First-principles data

Within r2SCAN meta-GGA, Sc_Lu in Cu1 In1 Lu1 [P31m, No. 157] (1 out of 9) is found to have a substitutional energy of 0.1 eV.
ordered Ba0.5Sr0.5CuO2 [P-1, No. 2] was studied in MACE-MPA-0 (machine-learned potential), where its transverse wave speed cT in a polycrystalline solid equals 2.646 km s⁻¹ and its Debye temperature ΘD from the average sound velocity equals 349.8 K.
Within r2SCAN+rVV10, Pt5In2Ga [Pbam] is found to have a near-Fermi-level density of states (DOS, window half-width ≈ 0.4 eV) of 0.301 states/eV per atom.
Within DFT (PBEsol), the (10-10) surface of FeCo3 [P-3m1] (10.6 Å film) (remark: doubtful) is found to have an average nearest-neighbor distance ⟨dNN⟩ of 2.396 angstrom, a slab thickness between the outermost nuclei of 9.268 angstrom and a shortest interatomic distance of 2.339 angstrom.
Zr5Ge3O [P-31m] was studied in MS1, where its near-Fermi-level density of states (DOS, window half-width ≈ 0.4 eV) equals 0.414 states/eV per atom.
S_Si in beta-magnesium silicide (1 out of 16) was studied in PBEsol+D3(BJ), where its net spin magnetic moment per cell equals 0.001 μB and its largest local magnetic moment (spin contribution) equals 0.000 μB.
Within SevenNet-l3i5 (machine-learned potential), neutral V_H (next to 6 H and 3 Lu) in trigonal lutetium trihydride (H-rich case, periodic cell with 24 atoms) is found to have a ΔEf of 0.8 eV.
the (010) Ba2 O2 Ru1 Se2 surface [C2/m, No. 12] (8.0 Å thick) was studied in DFT (PBEsol), where its surface energy equals 0.7 J m⁻².
Within HSE12, a film with its surfaces parallel to the (11-20) planes of Al2 La1 Y4 (slab thickness of about 8 Å, indexed in the ordered cell, Al atoms nearest the surface replaced with Cd) is found to have a calculated energy band gap of 0.0 eV.
the (010) Ca2 Cu2 Ga1 surface [C2/c, No. 15] (11.1 Å thick) was studied in r2SCAN meta-GGA, where its surface energy equals 0.9 J m⁻².
the (10-10) Ru1 V3 Zr2 surface [P63/mmc, No. 194] (9.0 Å thick) was studied in SG4 (remark: doubtful: it includes the strain energy of another functional's geometry), where its surface energy equals 2.6 J m⁻².
Within r2SCAN+D3(BJ), the (010) Ag1 Ba1 F6 surface [C2/m, No. 12] (11.5 Å thick) is found to have a surface energy of 0.3 J m⁻².
Neutral S_Te (site 1 of 2) in ordered PdTeSe0.5S0.5 [P21, No. 4] (relative to the pure elements, supercell of 24 atoms) was studied in rev-vdW-DF2 (remark: doubtful: it includes the strain energy of another functional's geometry), where its ΔEf equals -0.5 eV.
Bi4 O4 Se3 [Amm2, No. 38] was studied in SCAN+rVV10 (remark: doubtful), where its harmonic mean of the directional hole effective masses equals 0.439 m0.
the (001) Mg1 S2 surface [Pa-3, No. 205] (9.1 Å thick) was studied in LAK, where its ionization potential equals 5.9 eV.
Within DFT-LDA, neutral Nb_i in Nb2 Ru3 Y1 [P4/mmm, No. 123] (24 atoms/cell) is found to have a near-Fermi-level density of states (DOS, window half-width ≈ 0.4 eV) of 0.832 states/eV per atom.
Neutral S_Cu in Cs1 Cu1 S1 [Cmcm, No. 63] (relative to the pure elements, supercell of 36 atoms) was studied in DFT-LDA (remark: doubtful: it includes the strain energy of another functional's geometry), where its ΔEf equals 0.4 eV.
The (001) surface of Au3Cu2 [C2/m] (4.5 Å film) was studied in r2SCAN meta-GGA, where its surface energy equals 1.2 J m⁻². In the lab, Cu0.4Au0.6 (alloy) shows a mean surface energy of 0.91 J/m² (1123 K).
Cr1 Hf2 N4 Ti1 [I-4m2, No. 119] was studied in HSE03, where its calculated energy band gap equals 0.0 eV.
Within r2SCAN meta-GGA, the (100) surface of ZrPS [P4/nmm] (7.1 Å film) is found to have an ionization potential of 4.8 eV.
Mg2Zn3S3Te2 [R3m] was studied in DFT (PBEsol), where its harmonic mean of the directional hole effective masses equals 0.291 m0, its shear modulus (VRH average) equals 21.49 GPa, its Hill-averaged Young's modulus equals 57.14 GPa, its elastic stiffness coefficient c11 equals 90.65 GPa and its elastic stiffness coefficient c12 equals 44.69 GPa.
A (110) slab of cadmium cyanamide (CdCN2) [I-42d, No. 122] (10.3 Å thick) was studied in WC, where its ionization potential equals 5.9 eV.
Within DFT (PBEsol), In1 La3 Mn1 S7 [P63, No. 173] (remark: not the ground state) is found to have a V/N of 23 Å^3/atom.
Within HSE06 hybrid DFT, the (100) Cu1 Se1 Y2 surface [Cmcm, No. 63] (3.9 Å thick) is found to have a near-Fermi-level density of states (DOS, window half-width ≈ 0.2 eV) of 0.851 states/eV per atom.
Within rVV10, ordered ReS0.5Se1.5 [P-1, No. 2] is found to have an average electron effective mass of 0.75 m0.
the (100) F1 O3 Sc1 Sr2 surface [P4/nmm, No. 129] (6.0 Å thick) was studied in HSE06 hybrid DFT, where its calculated smallest direct gap equals 3.976 eV.
the (001) F6 Mo1 Na1 surface [Fm-3m, No. 225] (4.2 Å thick) was studied in r2SCAN meta-GGA, where its calculated energy band gap equals 0.7 eV.
the (110) Ca2 Hg1 Sn1 surface [Fm-3m, No. 225] (16.0 Å thick) was studied in SevenNet-l3i5+D3(BJ) (machine-learned potential), where its surface energy equals 0.6 J m⁻².
C_O in zinc silicate phase II (1 out of 16) was studied in CAM-B3LYP, where its calculated HOMO-LUMO energy gap ΔEHL equals 5.843 eV.
Within HSEsol, the (10-10) surface of MnFeSi [P-62m] (10.9 Å film) (remark: doubtful: it includes the strain energy of another functional's geometry) is found to have a surface energy of 2.2 J m⁻².
Neutral Ga_Zn in Ca2 Ga2 La1 Zn2 [R-3m, No. 166] (28 atoms/cell) was studied in DFT (PBEsol), where its near-Fermi-level density of states (DOS, window half-width ≈ 0.4 eV) equals 0.551 states/eV per atom.
SrCu3O4 [Pm-3n] was studied in TM, where its near-Fermi-level density of states (DOS, window half-width ≈ 0.4 eV) equals 0.414 states/eV per atom.